DFT results

crystal & space group & case & theory & remark & result \\
\hline
MnCo₂Al & - & (110)-cut slab, thickness of about 10 Å, with substitution of the outermost Al by Sn & DFT-PBEsol & - & magnetization M 0.99 μ_B/atom \\
Ga3Al10Zn2P6As9 & P1 & close pair & GFN1-xTB (tight binding) & - & pairwise interaction energy ΔE_int (positive = repulsive) 0.106 eV \\
YPt₂Ga & - & (10-10)-cut slab, thickness: approx. 11 Å, indexing: ordered cell, substitution: Au for outermost Pt & rev-vdW-DF2 & - & E_vac − EF 3.93 eV \\
In6AlP6As & R3m & - & DFT-PBEsol & doubtful: it relaxed to a cell whose proportions differ from the given one's by over 8% & calculated widest band gap in the vicinity of the Fermi level 0.432 eV; calculated HOMO-LUMO energy gap ΔEHL 0.432 eV \\